At the r²SCAN shifted to the HSE06 gap level, CsI₂O₆Rb (space group Pm, no. 6) shows an optical absorption edge at 1 μm⁻¹ (direct transitions only) of 4.10 eV, a calculated onset energy in excess of the band gap Eg of 0.04 eV, an optical absorption edge at 10 μm⁻¹ (direct transitions only) of 4.69 eV, a direct-transition absorption coefficient α(589 nm) of 0.00 per μm and a photovoltaic efficiency limit of a 0.5 μm film from direct optical transitions of 0.0 %.

According to r²SCAN shifted to the HSE06 gap, LuYV2O8 (space group I-4m2) has an optical absorption edge at 1 μm⁻¹ (direct transitions only) of 4.78 eV, a calculated onset energy in excess of the band gap Eg of 0.29 eV, an optical absorption edge at 10 μm⁻¹ (direct transitions only) of 5.21 eV, a direct-transition absorption coefficient α(589 nm) of 0.00 per μm and a photovoltaic efficiency limit of a 0.5 μm film from direct optical transitions of 0.0 %.

At the r²SCAN shifted to the HSE06 gap + spin-orbit coupling level, barium uranate (BaUO₄) (space group Pbcm, no. 57) shows an optical absorption edge at 1 μm⁻¹ (direct transitions only) of 3.79 eV, a calculated onset energy in excess of the band gap Eg of 0.25 eV, an optical absorption edge at 10 μm⁻¹ (direct transitions only) of 4.64 eV, a direct-transition absorption coefficient α(589 nm) of 0.00 per μm and a photovoltaic efficiency limit of a 0.5 μm film from direct optical transitions of 0.4 %.

At the r²SCAN shifted to the HSE06 gap level, Cl₂F₄GeRb₂ (space group C2/m, no. 12) shows an optical absorption edge at 1 μm⁻¹ (direct transitions only) of 6.42 eV, a calculated onset energy in excess of the band gap Eg of 0.23 eV, an optical absorption edge at 10 μm⁻¹ (direct transitions only) of 7.32 eV, a direct-transition absorption coefficient α(589 nm) of 0.00 per μm and a photovoltaic efficiency limit of a 0.5 μm film from direct optical transitions of 0.0 %.

At the r²SCAN shifted to the HSE06 gap level, F₆GaInSr (space group P312, no. 149) shows an optical absorption edge at 1 μm⁻¹ (direct transitions only) of 4.98 eV, a calculated onset energy in excess of the band gap Eg of 0.19 eV, an optical absorption edge at 10 μm⁻¹ (direct transitions only) of 5.07 eV, a direct-transition absorption coefficient α(589 nm) of 0.00 per μm and a photovoltaic efficiency limit of a 0.5 μm film from direct optical transitions of 0.0 %.

At the r²SCAN+rVV10 shifted to the HSE06 gap level, C₁₃H₁₆N₂O₆S (space group P1, no. 1) shows an optical absorption edge at 1 μm⁻¹ (direct transitions only) of 3.54 eV, a calculated onset energy in excess of the band gap Eg of 0.02 eV, an optical absorption edge at 10 μm⁻¹ (direct transitions only) of 4.32 eV, a direct-transition absorption coefficient α(589 nm) of 0.00 per μm and a photovoltaic efficiency limit of a 0.5 μm film from direct optical transitions of 1.0 %.

According to r²SCAN shifted to the HSE06 gap, V2Te2O9 (space group P21/c) has an optical absorption edge at 1 μm⁻¹ (direct transitions only) of 3.32 eV, a calculated onset energy in excess of the band gap Eg of 0.08 eV, an optical absorption edge at 10 μm⁻¹ (direct transitions only) of 3.56 eV, a direct-transition absorption coefficient α(589 nm) of 0.00 per μm and a photovoltaic efficiency limit of a 0.5 μm film from direct optical transitions of 2.1 %.

According to r²SCAN+rVV10 shifted to the HSE06 gap, C₁₂H₁₆O₂ (space group P-1, no. 2) has an optical absorption edge at 1 μm⁻¹ (direct transitions only) of 5.54 eV, a calculated onset energy in excess of the band gap Eg of 0.68 eV, an optical absorption edge at 10 μm⁻¹ (direct transitions only) of 6.81 eV, a direct-transition absorption coefficient α(589 nm) of 0.00 per μm and a photovoltaic efficiency limit of a 0.5 μm film from direct optical transitions of 0.0 %.

At the r²SCAN+rVV10 shifted to the HSE06 gap level, Fr2Zn2S3 (space group C2/m) shows an optical absorption edge at 1 μm⁻¹ (direct transitions only) of 3.06 eV, a calculated onset energy in excess of the band gap Eg of 0.30 eV, an optical absorption edge at 10 μm⁻¹ (direct transitions only) of 4.22 eV, a direct-transition absorption coefficient α(589 nm) of 0.00 per μm and a photovoltaic efficiency limit of a 0.5 μm film from direct optical transitions of 5.0 %.

At the r²SCAN shifted to the HSE06 gap level, Ag₆O₂₀Te₄W₃ (space group C2/c, no. 15) shows an optical absorption edge at 1 μm⁻¹ (direct transitions only) of 3.94 eV, a calculated onset energy in excess of the band gap Eg of 0.05 eV, an optical absorption edge at 10 μm⁻¹ (direct transitions only) of 4.06 eV, a direct-transition absorption coefficient α(589 nm) of 0.00 per μm and a photovoltaic efficiency limit of a 0.5 μm film from direct optical transitions of 0.1 %.

According to r²SCAN shifted to the HSE06 gap, KN₂P (space group I-42d, no. 122) has an optical absorption edge at 1 μm⁻¹ (direct transitions only) of 5.28 eV, a calculated onset energy in excess of the band gap Eg of 0.01 eV, an optical absorption edge at 10 μm⁻¹ (direct transitions only) of 5.90 eV, a direct-transition absorption coefficient α(589 nm) of 0.00 per μm and a photovoltaic efficiency limit of a 0.5 μm film from direct optical transitions of 0.0 %.

According to r²SCAN shifted to the HSE06 gap, Tl2TiCl2F4 (space group C2/m) has an optical absorption edge at 1 μm⁻¹ (direct transitions only) of 3.85 eV, a calculated onset energy in excess of the band gap Eg of 0.08 eV, an optical absorption edge at 10 μm⁻¹ (direct transitions only) of 4.03 eV, a direct-transition absorption coefficient α(589 nm) of 0.00 per μm and a photovoltaic efficiency limit of a 0.5 μm film from direct optical transitions of 0.2 %.